Computed values

GGA-PBEsol run on La3Li2Sn2 (Immm, orthorhombic) finished: atomic volume = 28.3 Å^3/atom